Calculated properties

* polar orthorhombic (Pca21) HfO2 with Sc on 6.25% of the cation sites and compensating vacancies on 1.56% of the O sites, (111) film, -2% biaxial strain, Hf30Sc2O63 SQS cell, homogeneous polarization switching via the tetragonal phase: DFT-LDA (remark: not checked against measurements; the tetragonal structure is no minimum here, so the path may pass by others) ΔEsw (switching barrier) 49.5 meV per formula unit, energy of the switched state relative to the initial state, with the dopant sites unchanged 2.5 meV per formula unit, spontaneous polarisation along c, taken as half the switched charge 56.0 μC cm⁻²
* surface decomposition of MoF2* to MoF* + F* on the Si termination of Mo5Si3(110): r2SCAN+rVV10//rev-vdW-DF2 (remark: this method puts whole depositions too far uphill) surface reaction energy ΔE, each adsorbate in its own cell -0.46 eV
* reactant complex (RC) for the ligand-exchange reaction RuF5 + SiCl4 → RuClF4 + SiCl3F in the gas phase, spin quartet: ωB97M-V//ωB97X-D3(BJ) (remark: not checked against measurements) enthalpy change from the free reactants at 298 K -66.0 kJ/mol
* α-aluminium oxide (space group R-3c), Hf atom occupying an Al lattice site complexed with the O vacancy, lowest-energy configuration for each charge state: DD-r2SCAN (remark: the spin is unsure; the supercell may bias an open shell's anisotropy; not checked against measurements) min eig(Pij), elastic dipole tensor, q = -1, EF − E_VBM = 0 (positive for expansion) 8.1 eV, middle of the three eigenvalues of the elastic dipole P, charge state q = -1, Fermi level pinned at the VBM, P > 0 for expansion 18.4 eV, maximum principal elastic dipole, charge -1, EF − E_VBM = 0 (positive for expansion) 24.7 eV
* amorphous In-Zn oxide (In:Zn = 1:3), O atom (bonded to 1 In and 2 Zn; to 1 In and 3 Zn without the defect; 1.47 Å from the defect) at interstitial H (charge +1; as a hydroxyl; nearest metals Zn at 2.4 Å, Zn at 2.4 Å, Zn at 2.5 Å, Zn at 2.5 Å and In at 3.0 Å): HSE06 on r2SCAN geometries (remark: such values missed their lab check; a learned potential made the glass; includes a lasting rearrangement of the glass) ¹⁷O quadrupolar coupling constant C_Q -2.92 MHz
* B3 aluminium antimonide, Ca atom occupying an Al lattice site: DD-RSH-CAM (remark: this method missed its lab check) lowest stable net charge -1 e
* amorphous In-Ga-O with In:Ga = 1:5, O atom (bonded to 3 Ga; 2.60 Å from the defect) at an O vacancy holding one H (charge -1; as H on metal; the missing O was bonded to 3 Ga; nearest metals Ga at 1.4 Å, Ga at 1.9 Å, Ga at 2.0 Å, Ga at 3.2 Å and Ga at 3.5 Å): r²SCAN (remark: not checked against measurements; a learned potential made the glass; metals trap two of the electrons, and in HSE06 such forms are almost never as stable as charge +1; without the cell's charged background, about 0.2 eV higher per unit of positive charge; with the core hole its sign may differ) O 1s BE shift (initial state only) vs. mean O BE of the defect-free film 0.05 eV, O 1s BE shift (initial state only, same atom, defective minus pristine) -0.17 eV
* amorphous In-Ga-Zn oxide (In:Ga:Zn = 10:1:1), In atom (bonded to 6 O; 3.87 Å from the defect) at an O vacancy with one H 3.6 Å away (charge -1; as H on metal; the missing O was bonded to 3 In and 1 Zn; the metals nearest to the vacant site are In at 1.7 Å, In at 2.0 Å, In at 2.3 Å, In at 3.5 Å and In at 3.9 Å): r²SCAN (remark: such values missed their lab check, which had only other elements; a learned potential made the glass; it may ionize in a larger cell; metals trap two of the electrons, and in HSE06 such forms are almost never as stable as charge +1) nuclear quadrupole interaction constant C_Q(¹¹⁵In) -231 MHz, asymmetry parameter of the nuclear quadrupole interaction 0.18